Computed values

AsGa, platinum interstitial (Pt_i), μ_tot(q = +1) = 1 μB, μ_tot(q = 0) = 0 μB / HSE06 (remark: from an extrapolated curve; such values missed their lab check) / lattice relaxation energy in charge state +1, starting from the relaxed structure of charge state 0 0.18 eV / S (q = +1, from the q = 0 geometry) 18
the aqueous oxidation of the Ge-Si bond of GeH(OH)2-SiH3 (a cluster model of SiGe) by H2O2 with F⁻, 3 further explicit waters, etchant at 1 mol/L, its parts already together, multistep oxidation / ωB97M-V/C-PCM//B3LYP-D4 (remark: this method missed its lab check; no saddle was found, so a constrained structure stands in for it) / ΔG of TS2 vs. separated reactants (Ge–Si cleavage, 25 °C) 14.7 kJ mol⁻¹ / Gibbs free energy change from the separate reactants to transition state 3 (forming the Si–O bond and transferring H) at 25 °C 15.1 kJ mol⁻¹ / Gibbs energy ΔG of the fourth TS (silicon–fluorine bond cleavage and hydrogen transfer) relative to the separate reactants at 25 °C 21.7 kJ mol⁻¹
amorphous In-Ga-Zn oxide (In:Ga:Zn = 1:3:6), Zn atom (bonded to 4 O; 3.76 Å from the defect) at interstitial H (charge -1; as H on metal; nearest metals Zn at 1.6 Å, Zn at 1.8 Å, Zn at 2.6 Å, Ga at 2.9 Å and Ga at 3.4 Å) / r²SCAN (remark: such values missed their lab check; a learned potential made the glass; usually not the lowest form at this charge; includes a lasting rearrangement of the glass) / ⁶⁷Zn quadrupole coupling constant (C_Q) -22.7 MHz / quadrupole asymmetry parameter η 0.82
amorphous oxide of In and Zn in the atomic ratio 5:1, Zn atom (bonded to 4 O; 2.98 Å from the defect) at interstitial H (charge -1; as H on metal; nearest metals In at 1.9 Å, In at 2.0 Å, In at 2.8 Å, Zn at 3.0 Å and In at 3.2 Å) / HSE06 on r²SCAN geometries (remark: such values missed their lab check; a learned potential made the glass; usually not the lowest form at this charge; includes a lasting rearrangement of the glass) / ⁶⁷Zn quadrupole coupling constant (C_Q) -22.1 MHz
amorphous Ga-Zn oxide (Ga:Zn = 2:1), Ga atom (bonded to 5 O at 1.87 to 2.04 Å), defect-free, quenched sample 5 / LAK on r²SCAN geometries (remark: such values missed their lab check; a learned potential made the glass) / nuclear quadrupole coupling constant C_Q of ⁷¹Ga 15.9 MHz
reaction Ir(acac)3(g) + 9 O3(g) → Ir(s) + 15 CO(g) + 21/2 H2(g) + 9 O2(g), acac: acetylacetonate / ωB97M-V with measured sublimation enthalpies (remark: this method missed its lab check) / ΔH_rxn(298 K) -22.20 eV
nitrogen substituting for oxygen near the interface of amorphous Al2O3 on amorphous InGaZnO4, a-Al2O3 side of interface 1, d = 2.7 Å / TASK (remark: one site in one model; includes a wider rearrangement of the stack; an unsure charge correction; its depth differs with its charge; the same calculation in HSE06 missed its lab check) / (+5/+4) charge transition level above the a-InGaZnO4 VBM 0.70 eV / (+4/-1) charge transition level above the a-InGaZnO4 VBM 0.86 eV
bare bixbyite In2O3(111), band of the In-O stretch of O bonded to In and Mo (2 modes per cell) at the reacting site after the step MoO2Cl2 → MoO2Cl* + Cl*, 1.8 nm² cell / rev-vdW-DF2 (remark: not checked against measurements; other bonds also changed, which the equation doesn't show; the product may have lower forms; less sure, as it couples to atoms that were held) / IR band intensity per simulation cell (electric field along the surface normal) 14 km/mol
amorphous oxide of In and Zn in the atomic ratio 1:1, Zn atom (bonded to 4 O; 2.62 Å from the defect) at interstitial H (charge -1; as a hydroxyl; nearest metals Zn at 2.5 Å, Zn at 2.6 Å, Zn at 2.7 Å, In at 2.9 Å and Zn at 3.2 Å) / HSE06 on r²SCAN geometries (remark: such values missed their lab check; a learned potential made the glass; it may ionize in a larger cell; metals trap two of the electrons, and in HSE06 such forms are almost never as stable as charge +1) / ⁶⁷Zn quadrupole coupling constant (C_Q) 15.9 MHz
gaseous SbMe2(NHtBu)⁻, doublet, anion of: (tert-butylamido)dimethylantimony / ωB97X-D3(BJ) (remark: the ion is at best metastable) / zero point energy (ZPE) 5.653 eV
lone In adatom on a suspended 1H-MoS2 sheet, one layer thick, strained 4% in biaxial tension, with two nearest S vacancies on opposite surfaces, adatom at its adsorption site, supercell with 79 sheet atoms / HSE06+rVV10 on r²SCAN+rVV10 geometries / absolute HOMO level on the vacuum scale, atom side -5.95 eV / LUMO level, with the atom-side vacuum level as zero -4.85 eV
Na at the Cu/β-Si3N4 coincidence phase boundary, (111) plane of Cu against (0001) plane of β-Si3N4, area per solute 0.50 nm², supercell with 9:1 surface cells, rotation angle 0°, in-plane strains in Si3N4 of -0.3% and -0.3% / RPBE (remark: the same calculation in r2SCAN missed its lab check; an idealized interface, with no sites tried inside the Si3N4; the conductor would break within itself first; the fracture surfaces are metastable; includes a transfer of charge that parted faces wouldn't have) / Rice-Wang change in work of separation per solute atom, solute on the Si3N4 fracture surface (negative if embrittling) -1.65 eV
β-N4Si3, palladium-on-silicon substitution (PdSi), charge -1, spin 3/2, about Cs symmetry, nucleus: N with 2 Si at 1.66 to 1.67 Å and 1 Pd at 2.01 Å, 2.01 Å from the atom with the most spin, mean of 2 alike / HSE06 (remark: the ground state is unsure) / atomic p spin population ρp (PAW sphere) 0.160 electrons
a-SrTiO3, reaction Sr-O + H2 → Sr-H + H-O of one molecule with one Sr-O bond, at one 2.55 Å bond chosen for a low-lying TS, where the attacked Sr has 8 O neighbors and the leaving O has 2 Ti and 2 Sr, at 99°, 118° and 155° to the bond / PBE0-D3(BJ) on r²SCAN+rVV10 geometries (remark: a learned potential made the glass; reducing the cations instead may be far more favourable; the attacked bond doesn't fully break) / calculated gamma-point energy gap of the simulation cell at the TS geometry 5.52 eV / calculated Γ–Γ gap of the periodic cell in the product configuration 4.85 eV
the gas-phase dissociative electron attachment e⁻ + BMe2(tBu) → BMe2⁻ + tBu / ωB97M-V//ωB97X-D3(BJ) (remark: not checked against measurements) / thermodynamic threshold (T = 0 K) 3.97 eV
one O atom on free-standing graphene with a C6-ring vacancy, where the atom lands / r²SCAN+rVV10 / max. antiparallel local moment (PAW sphere, absolute value) 0.57 Bohr magnetons / largest on-site moment in the PAW sphere, magnitude 0.57 Bohr magnetons